First-principles data

Formula & Space group & Case & Theory & Remark & Result \\
\hline
orthorhombic ZnGeN2 (100) & - & film thickness 8.2 Å & DFT (PBEsol) & - & mean distance to the nearest neighbour 1.834 Å; distance between the film's outermost nuclei 6.598 Å; shortest distance between two atoms 1.757 Å \\
MgCdTe2 & I-42d & (110) surface, 4.6 Å film & DFT (PBEsol) & - & mean distance to the nearest neighbour 2.730 Å; distance between the film's outermost nuclei 2.809 Å; shortest distance between two atoms 2.721 Å \\
TaVP2 (100) & Imm2 & film thickness 6.4 Å & DFT (PBEsol) & - & mean distance to the nearest neighbour 2.353 Å; distance between the film's outermost nuclei 5.205 Å; shortest distance between two atoms 2.249 Å \\
TaWN2 (11-20) & P3m1 & film thickness 7.7 Å & DFT (PBE) & - & mean distance to the nearest neighbour 1.990 Å; distance between the film's outermost nuclei 6.711 Å; shortest distance between two atoms 1.919 Å \\
MoSi2-type Cr2Al (110) & - & film thickness 10.3 Å & DFT (PBEsol) & doubtful & mean distance to the nearest neighbour 2.358 Å; distance between the film's outermost nuclei 8.697 Å; shortest distance between two atoms 2.213 Å \\
BiSbS3 & P21/m & nanosheet, 1 layer thick & PBE+D3(BJ) & - & mean distance to the nearest neighbour 2.665 Å; height between the outermost atoms 6.579 Å; lattice constant a 3.931 Å; lattice constant b 6.885 Å \\
PtNiSi2 (010) & Pmc21 & film thickness 11.7 Å & DFT (PBE) & - & mean distance to the nearest neighbour 2.336 Å; distance between the film's outermost nuclei 10.42 Å; shortest distance between two atoms 2.286 Å \\
Hf2CoCuGe2 (11-20) & R3m & film thickness 8.2 Å & DFT (PBEsol) & - & mean distance to the nearest neighbour 2.445 Å; distance between the film's outermost nuclei 6.239 Å; shortest distance between two atoms 2.390 Å \\
Pb3S2Se (10-10) & P-3m1 & film thickness 14.6 Å & DFT (PBEsol) & - & mean distance to the nearest neighbour 2.801 Å; distance between the film's outermost nuclei 13.16 Å; shortest distance between two atoms 2.657 Å \\
MoGeC2 (11-20) & P3m1 & film thickness 4.8 Å & DFT (PBEsol) & - & mean distance to the nearest neighbour 1.963 Å; distance between the film's outermost nuclei 3.272 Å; shortest distance between two atoms 1.913 Å \\
TaGe2 & P6222 & (0001) surface, 6.7 Å film & DFT (PBEsol) & - & mean distance to the nearest neighbour 2.648 Å; distance between the film's outermost nuclei 4.808 Å; shortest distance between two atoms 2.566 Å \\
Hg2STe & R3m & (11-20) surface, 6.6 Å film & DFT (PBEsol) & - & mean distance to the nearest neighbour 2.572 Å; distance between the film's outermost nuclei 5.033 Å; shortest distance between two atoms 2.464 Å \\
TiSi & - & slab model of the (100) surface, approx. thickness 10 Å, V instead of the outermost Si & DFT (PBEsol) & - & mean distance to the nearest neighbour 2.346 Å; height between the outermost atoms 8.128 Å \\
perovskite NaSbO3 (100) & - & film thickness 8.2 Å & r2SCAN meta-GGA & - & mean distance to the nearest neighbour 1.998 Å; distance between the film's outermost nuclei 7.927 Å; shortest distance between two atoms 1.861 Å \\
Ti2PtPdSi2 (100) & Pmn21 & film thickness 7.6 Å & DFT (PBE) & - & mean distance to the nearest neighbour 2.466 Å; distance between the film's outermost nuclei 6.068 Å; shortest distance between two atoms 2.360 Å \\
Al2Cu & Immm & (110) surface, 6.8 Å film & DFT (PBE) & - & mean distance to the nearest neighbour 2.686 Å; distance between the film's outermost nuclei 4.663 Å; shortest distance between two atoms 2.654 Å \\
AlGaP2 (001) & Pmmn & film thickness 7.2 Å & DFT (PBEsol) & - & mean distance to the nearest neighbour 2.435 Å; distance between the film's outermost nuclei 5.522 Å; shortest distance between two atoms 2.433 Å \\
fergusonite YNbO4 (010) & - & film thickness 10.9 Å & DFT (PBEsol) & - & mean distance to the nearest neighbour 1.927 Å; distance between the film's outermost nuclei 10.10 Å; shortest distance between two atoms 1.837 Å \\
TaW & Pm-3m & (110) surface, 6.9 Å film & DFT (PBE) & - & mean distance to the nearest neighbour 2.776 Å; distance between the film's outermost nuclei 4.533 Å; shortest distance between two atoms 2.766 Å \\
GaInAsSb & P3m1 & (11-20) surface, 4.4 Å film & DFT (PBE) & - & mean distance to the nearest neighbour 2.538 Å; distance between the film's outermost nuclei 2.789 Å; shortest distance between two atoms 2.444 Å \\
PdNiInSb & - & slab model of the (100) surface, slab thickness of about 7 Å, indexed in the ordered cell, In atoms nearest the surface replaced with Au & DFT (PBEsol) & - & mean distance to the nearest neighbour 2.501 Å; height between the outermost atoms 6.229 Å; distance from a replaced site to the nearest atom of the rest of the film 2.477 Å \\
M'-YTaO4 (010) & - & film thickness 11.1 Å & DFT (PBE) & - & mean distance to the nearest neighbour 1.967 Å; distance between the film's outermost nuclei 10.12 Å; shortest distance between two atoms 1.849 Å \\
Sc5AlN6 (100) & C2/m & film thickness 6.7 Å & DFT (PBE) & - & mean distance to the nearest neighbour 2.143 Å; distance between the film's outermost nuclei 4.348 Å; shortest distance between two atoms 2.109 Å \\
InGaS2 & R3m & nanosheet, 4 monolayers & PBE+D3(BJ) & - & mean distance to the nearest neighbour 2.446 Å; height between the outermost atoms 28.63 Å; mean spacing of the layers 7.896 Å \\